First-principles data

Compound, Space group, Theory, Remark, ΔH_mix relative to Co2Cu5Al (Pmm2) and Co2Ag5Al (Pmm2) [meV/atom]
Co2Cu4AgAl, Pmm2, MACE-MPA-0 (machine-learned potential), doubtful: the cell and its end members may not have kept one structure, 41.00